DFT results

Formula; Space group; System; Method; Result
Ge2SSe; -; sheet, on the lattice of Sn2SSe; rSCAN; calculated minimum vertical band gap 1.650 eV
Cs3ScBr6; Fm-3m; -; DFT (r2SCAN); "density 3.519 g/cc; mean nearest-neighbour distance 3.044 Å; unit-cell parameter a 12.03 Å; mean bond length between the Sc site and its 6 nearest neighbours 2.647 Å"
NiMn; P4/mmm; +1.5% uniaxial strain along [001]; DFT (r2SCAN); max. atomic spin moment ms 3.301 Bohr magnetons
GeSi3; R3m; +4.5% biaxial strain in the (0001) plane; revPBE; calculated E_gap 0.20 eV